Relaxed structures from a DFT study of the aqueous equilibrium [Y(C2H3O2)(H2O)6]²⁺ ⇌ [Y(C2H3O2)(OH)(H2O)5]⁺ + H⁺; ligand, in any protonation state: acetate

They can include metastable forms and fragments. Learned potentials proposed many of the starting structures.

A dissolved species (2 C, 14 H, 8 O and 1 Y atoms, charge +1, singlet), relaxed in B3LYP-D4 in a continuum of water:
25
pbc="F F F"
Y 0.117 0.679 -0.035
O -1.24 -1.169 0.83
C -0.444 -2.058 0.391
C -0.772 -3.519 0.551
O 0.615 -1.706 -0.218
H -1.404 -3.688 1.434
H -1.336 -3.84 -0.341
H 0.144 -4.122 0.609
O -2.192 1.506 -0.014
O 2.001 0.422 -1.577
O -0.857 0.097 -2.178
O 2.032 0.396 1.426
O -0.435 1.475 2.208
O 0.488 2.759 -0.517
H 1.154 3.084 -1.137
H 2.848 0.096 0.994
H -1.292 1.933 2.209
H -2.375 2.276 -0.576
H -1.555 0.679 -2.519
H 2.712 1.079 -1.514
H -0.231 -0.018 -2.911
H 2.296 1.135 1.997
H -2.896 0.867 -0.21
H 0.183 2.08 2.65
H 2.44 -0.443 -1.552

A dissolved species (2 C, 12 H, 7 O and 1 Y atoms, charge +1, singlet), relaxed in B3LYP-D4 in a continuum of water:
22
pbc="F F F"
Y 0.109 -0.612 -0.078
O -1.615 0.937 0.541
C -1.318 1.749 -0.393
C -2.139 2.987 -0.619
O -0.336 1.477 -1.157
H -2.586 3.339 0.32
H -2.957 2.727 -1.312
H -1.535 3.777 -1.085
O 1.633 -2.39 0.534
O 1.569 0.589 1.44
O -0.988 -1.882 -1.32
O -0.751 -1.444 2.005
O 1.974 -0.26 -1.547
H 2.542 -2.149 0.775
H 1.715 -3.144 -0.073
H 1.615 0.362 2.382
H 2.473 0.828 1.179
H -1.406 -2.565 -1.852
H -0.625 -2.382 2.222
H -1.672 -1.239 2.234
H 1.841 0.326 -2.31
H 2.459 -1.03 -1.885

A dissolved species (2 C, 16 H, 9 O and 1 Y atoms, charge +1, singlet), relaxed in B3LYP-D4 in a continuum of water:
28
pbc="F F F"
Y 0.196 -0.699 -0.57
O 0.464 1.137 0.97
C -0.295 2.117 1.253
C 0.142 3.065 2.346
O -1.411 2.304 0.68
H -0.286 4.065 2.197
H 1.237 3.119 2.409
H -0.235 2.673 3.306
O -0.541 -2.901 0.235
O 1.437 -1.954 -1.849
O 1.754 -1.289 1.205
O 2.108 0.676 -1.257
O -0.773 1.209 -1.738
O -1.924 -0.441 0.641
O -1.568 -1.548 -2.096
H -0.94 -2.931 1.119
H 0.153 -3.579 0.242
H 1.066 -2.781 -2.185
H 2.507 -1.854 0.967
H 2.135 -0.505 1.632
H 2.926 0.185 -1.436
H 2.343 1.354 -0.603
H -1.145 1.745 -0.99
H -1.523 1.023 -2.324
H -2.06 0.533 0.684
H -2.708 -0.801 0.197
H -1.392 -1.411 -3.041
H -1.667 -2.509 -1.995

A dissolved species (2 C, 10 H, 6 O and 1 Y atoms, charge +1, singlet), relaxed in B3LYP-D4 in a continuum of water:
19
pbc="F F F"
Y 0.28 -0.409 -0.901
O -0.636 -1.264 1.09
C -0.635 -0.141 1.702
C -1.211 -0.043 3.086
O -0.171 0.882 1.111
H -2.31 0 2.994
H -0.866 0.865 3.596
H -0.961 -0.938 3.671
O 0.352 -2.114 -2.087
O 2.472 -0.501 -0.04
O 1.103 1.449 -2.128
O -1.84 0.38 -1.551
H 0.304 -2.996 -2.468
H 3.215 -0.842 -0.565
H 1.96 1.853 -1.916
H -2.222 0.181 -2.422
H -2.186 1.248 -1.29
H 2.832 0.212 0.512
H 0.519 2.177 -2.395

A dissolved species with 12 outer waters (2 C, 38 H, 20 O and 1 Y atoms, charge +1, singlet), relaxed in B3LYP-D4 in a continuum of water:
61
pbc="F F F"
Y -1.017 -0.251 0.265
O -2.336 -2.025 1.311
C -1.577 -2.976 0.936
C -1.91 -4.397 1.294
O -0.557 -2.701 0.235
H -2.335 -4.45 2.306
H -2.678 -4.755 0.588
H -1.028 -5.044 1.209
O -3.323 0.268 -0.308
O 1.139 -0.484 -0.815
O -1.525 -0.92 -2.018
O 0.457 -0.596 2.124
O -1.847 0.997 2.133
O -0.588 1.83 -0.524
H -0.207 1.808 -1.414
H 1.356 -0.976 1.983
H -2.594 1.643 2.055
H -3.426 1.23 -0.481
H -2.388 -0.563 -2.278
H 1.857 0.075 -0.415
H -0.877 -0.615 -2.696
H 0.602 0.216 2.661
H -3.967 0.019 0.396
H -1.151 1.447 2.661
H 1.487 -1.402 -0.749
O 3.049 -1.404 1.682
H 3.262 -0.545 1.244
H 3.655 -1.489 2.434
O -4.811 -0.933 1.681
H -4.828 -0.467 2.53
H -4.004 -1.495 1.717
O -2.923 2.975 -0.657
H -3.026 3.536 -1.438
H -1.969 2.625 -0.656
O 2.404 2.109 -3.762
H 1.71 1.411 -3.704
H 2.035 2.867 -3.284
O 3.173 0.932 0.275
H 3.649 1.026 -0.589
H 2.672 1.762 0.454
O 3.742 -1.976 -2.451
H 3.13 -2.38 -1.801
H 3.372 -2.207 -3.317
O 0.673 -0.04 -3.434
H 1.049 -0.747 -3.982
H 0.999 -0.217 -2.514
O 4.304 0.778 -2.192
H 4.083 -0.173 -2.316
H 3.67 1.265 -2.768
O 0.504 1.904 3.226
H 0.844 2.299 4.042
H 0.896 2.408 2.467
O 1.359 2.899 0.87
H 0.587 2.541 0.315
H 1.424 3.844 0.673
O 2.126 -3.048 -0.339
H 1.19 -3.211 -0.093
H 2.534 -2.649 0.462
O -3.803 2.878 1.903
H -3.606 3.054 0.952
H -4.693 2.495 1.911

A dissolved species with 12 outer waters (2 C, 40 H, 21 O and 1 Y atoms, charge +1, singlet), relaxed in B3LYP-D4 in a continuum of water:
64
pbc="F F F"
Y -0.54 0.162 0.532
O -0.118 2.176 1.897
C -0.842 3.2 2.144
C -0.209 4.32 2.938
O -2.038 3.298 1.754
H -0.902 5.159 3.075
H 0.699 4.667 2.421
H 0.105 3.936 3.921
O -1.298 -1.922 1.527
O 0.562 -1.277 -0.826
O 1.138 -0.437 2.161
O 1.353 1.427 -0.331
O -1.471 2.04 -0.668
O -2.492 0.581 1.909
O -2.359 -0.746 -0.89
H -1.786 -1.798 2.354
H -0.64 -2.641 1.704
H -0.018 -1.972 -1.184
H 1.733 -1.148 1.863
H 1.721 0.303 2.473
H 2.218 0.947 -0.304
H 1.465 2.213 0.227
H -1.908 2.609 0
H -2.12 1.865 -1.39
H -2.612 1.558 1.891
H -3.337 0.177 1.596
H -2.601 -0.186 -1.665
H -2.131 -1.642 -1.239
O 3.697 -0.023 -0.421
H 3.426 -0.804 0.106
H 3.461 -0.278 -1.342
O -1.039 1.43 -4.637
H -1.117 2.228 -5.181
H -0.213 1.562 -4.097
O 4.426 2.213 1.076
H 4.249 1.465 0.465
H 4.338 3.008 0.529
O 2.42 -2.418 0.539
H 2.957 -3.014 -0.004
H 1.696 -2.024 -0.074
O -2.934 1.125 -2.767
H -3.817 1.375 -3.078
H -2.305 1.26 -3.527
O -1.012 -5.251 -0.033
H -1.809 -5.558 0.425
H -0.451 -4.848 0.671
O 1.227 1.69 -3.171
H 1.662 0.806 -3.208
H 1.115 1.816 -2.207
O 2.334 -0.772 -2.697
H 2.454 -1.548 -3.263
H 1.615 -1.013 -2.023
O -1.457 -3.169 -1.725
H -1.352 -3.958 -1.132
H -1.577 -3.517 -2.621
O 0.537 -3.9 1.803
H 0.8 -4.22 2.679
H 1.329 -3.442 1.417
O 2.39 1.82 2.941
H 3.079 2.037 2.271
H 1.54 2.162 2.578
O -4.589 -0.694 0.696
H -4.78 -1.564 1.08
H -3.869 -0.853 0.039

A dissolved species with 12 outer waters (2 C, 42 H, 22 O and 1 Y atoms, charge +1, singlet), relaxed in B3LYP-D4 in a continuum of water:
67
pbc="F F F"
Y 0.62 0.482 0.036
O 0.3 2.506 1.401
C -0.752 3.136 1.76
C -0.571 4.36 2.626
O -1.91 2.759 1.429
H -1.511 4.912 2.744
H 0.203 5.014 2.197
H -0.214 4.038 3.618
O 0.464 -3.119 1.646
O 1.884 -1.408 -0.089
O 1.566 0.096 2.269
O 2.702 1.78 -0.035
O -0.892 1.965 -1.119
O -1.368 0.103 1.339
O -0.765 -1.016 -1.239
H 0.01 -2.601 2.345
H 0.973 -2.459 1.115
H 1.637 -1.99 -0.822
H 2.277 -0.586 2.293
H 1.982 0.901 2.635
H 3.404 1.186 -0.395
H 2.997 2.112 0.84
H -1.482 2.334 -0.433
H -1.493 1.641 -1.845
H -1.761 1.008 1.426
H -2.089 -0.483 0.981
H -0.705 -1.014 -2.221
H -0.97 -1.936 -0.959
O 1.411 0.703 -2.332
H 1.565 1.667 -2.492
H 2.301 0.306 -2.375
O -2.549 1.092 -3.06
H -3.198 0.548 -2.553
H -1.947 0.452 -3.496
O -4.42 -0.256 -1.528
H -4.971 -0.884 -2.02
H -4.077 -0.768 -0.757
O -1.456 -3.449 -0.183
H -1.451 -4.312 -0.62
H -0.747 -3.468 0.519
O 3.981 -0.243 -1.28
H 3.302 -0.799 -0.799
H 4.836 -0.677 -1.151
O -3.327 -1.607 0.602
H -2.782 -2.374 0.314
H -3.644 -1.839 1.508
O -1.078 -1.605 3.458
H -1.118 -0.849 2.824
H -0.674 -1.251 4.265
O 3.558 -1.806 1.92
H 3.359 -2.637 2.377
H 3.015 -1.831 1.084
O 2.678 2.673 2.562
H 2.948 3.42 3.114
H 1.761 2.866 2.235
O -0.472 -0.548 -3.921
H 0.321 -0.074 -3.588
H -0.159 -1.216 -4.575
O 2.002 3.373 -2.205
H 2.369 3.038 -1.357
H 2.771 3.679 -2.711
O 0.302 -2.442 -5.775
H 0.978 -2.119 -6.393
H 0.696 -3.235 -5.378
O -3.796 -2.147 3.268
H -2.839 -2.026 3.472
H -3.987 -3.072 3.486
